{"compound": "InAs (space group F-43m) doped with 5.6×10²⁰ cm⁻³ Be occupying 3.12% of the In sublattice", "system": "ordered doping with neutral centers, lattice parameters constrained to undoped r2SCAN+rVV10 values, excluding spin-orbit coupling", "method": "DFT (r2SCAN)", "remark": "not checked against measurements", "band velocity relative to the undoped band's (corrected for the array's band folding, at the Fermi surface)": 0.97, "spectral weight kept by the unfolded band (at the Fermi surface) [%]": 98, "share of the band on Be (at the Fermi surface) [%]": 0.4, "share of the band on the replaced atom before doping (at the Fermi surface) [%]": 0.8}
{"compound": "Sc2O3 (amorphous)", "system": "5 configurations, 105 atoms/cell", "method": "r2SCAN+rVV10", "remark": "a learned potential made the glass", "density [g/cm³]": 3.84}
{"compound": "β-Ga2O3", "space_group": "C2/m", "system": "vacancy of Ga, charge +2, spin 3/2, on the Ga site with 4 O at a mean 1.84 Å, about C1 symmetry, nucleus: Ga with 6 O at 1.90 to 2.11 Å, 1.98 Å from the atom with the most spin", "method": "DD-PBE0 on HSE06 geometries", "remark": "a lower, rearranged state exists; the state is in doubt; the ground state is unsure; the isotropic part lacks core polarization", "isotropic ⁶⁹Ga hyperfine coupling a [MHz]": -26.9, "axial ⁶⁹Ga hyperfine coupling b (A∥ = a + 2b) [MHz]": -0.35}
{"compound": "clean α-Al2O3(0001)", "system": "F atom (bonded to B; one of 2 alike) of intact adsorbed BF3, at a coverage of 0.73/nm²", "method": "r2SCAN on r2SCAN+rVV10 geometries", "remark": "partly dissociated, with a bond stretched by over 18%", "Bader charge of F (ground state) [e]": -0.84, "Bader charge of F (with the core hole, counting its charge) [e]": -0.01, "adsorbate's gain of Bader electrons with the core hole (which overstates the charge transfer)": 0.12, "range of the initial-state F 1s shifts over the like atoms (highest less lowest) [eV]": 0.10}
{"compound": "β-Si3N4(0001) with 6.0 F and 6.0 NH per nm²", "system": "surface N atom (bonded to 3 Si; 1.1 Å below the surface's top heavy atom; one of 3 alike)", "method": "r2SCAN+rVV10", "bond length N-Si [Å]": 1.71}
{"compound": "the aqueous cleavage of the Ge-Ge bond of GeH2(GeH3)-GeH3 (a cluster model of germanium) by HF2⁻ with NH4⁺", "system": "3 further explicit waters, etchant at 1 mol/L, its parts already together, direct path with no adduct", "method": "r2SCAN-D4/SMD//B3LYP-D4", "remark": "this method missed its lab check", "Gibbs energy of the reactant complex relative to the separated reactants (25 °C) [kJ/mol]": 26.4, "Gibbs energy of the first intermediate relative to the separated reactants (with the bond broken and a new group on the center, 25 °C) [kJ/mol]": 148.4, "Gibbs energy of the second intermediate relative to the separated reactants (with the bond broken and a new group on the center, 25 °C) [kJ/mol]": 146.4, "Gibbs energy of the product complex relative to the separated reactants (25 °C) [kJ/mol]": 39.5}
{"compound": "In-Ga-Zn oxide (amorphous, 1:3:2 metal atomic ratio)", "system": "Ga atom (bonded to 3 O and 1 H; to 4 O without the defect; 1.72 Å from the defect) at an O vacancy holding one H (charge +1; as H on metal; the missing O was bonded to 2 Ga and 1 Zn; nearest metals Ga at 2.0 Å, Ga at 2.0 Å, Zn at 2.9 Å, Ga at 3.2 Å and Ga at 3.3 Å)", "method": "LAK on r2SCAN geometries", "remark": "such values missed their lab check; a learned potential made the glass", "quadrupole coupling C_Q of ⁷¹Ga [MHz]": 23.8}
{"compound": "amorphous Hf2Si2O5N2", "system": "reaction Hf-O + HF → Hf-F + H-O of one molecule with one Hf-O bond, at one 2.04 Å bond picked for a low transition state, with the attacked Hf bonded to 2 N and 3 O, and the leaving O to 3 Hf at angles of 100° and 143° to the bond", "method": "rev-vdW-DF2 on r2SCAN+rVV10 geometries", "remark": "the same calculation in r2SCAN+rVV10 missed its lab check on reaction energies; a learned potential made the glass; the search is unsure in glasses with a metal; the attacked bond doesn't fully break", "reaction energy (from the free gas and the empty glass, negative if favourable) [eV]": -0.97}
{"compound": "monoclinic HfO2", "system": "C-on-O substitution (CO), ground-state structure at each charge state q", "method": "DFT (r2SCAN)", "remark": "not checked against measurements", "transition level above valence band (+3/+1) [eV]": 2.06, "pressure coefficient of the transition level's height above the valence band (+3/+1) [meV/GPa]": 13, "pressure coefficient of the transition level's depth below the conduction band (+3/+1) [meV/GPa]": -8}
{"compound": "cation-deficient wurtzite Al0.75Sc0.25N with 2.08% of cation sites vacant to compensate Ge on 6.25% of cation sites", "system": "fully relaxed, single Al32Sc12Ge3N48 SQS", "method": "r2SCAN+rVV10", "remark": "this method missed its lab check", "optical permittivity perpendicular to c": 4.87, "optical permittivity along c": 5.08}
{"compound": "Σ17 (530)[001] symmetric tilt grain boundary in CsCl-type NiAl", "method": "DFT (r2SCAN)", "shortest Al-Al distance [Å]": 2.60, "shortest Al-Ni distance [Å]": 2.35, "shortest Ni-Ni distance [Å]": 2.38}
{"compound": "amorphous WO3 with 4.1 OH per nm² (a model of tungsten's native oxide)", "system": "inhibitor layer of butanethiol (bound by BuSH + OH* → C4H9S* + H2O), 1.46 nm² cell, 0.7 molecules per nm²", "method": "r2SCAN+rVV10", "remark": "one patch of a glass that a learned potential made; this layer may not form", "highest occupied level of the slab (relative to vacuum) [eV]": -6.69, "lowest unoccupied level of the slab (relative to vacuum) [eV]": -5.18}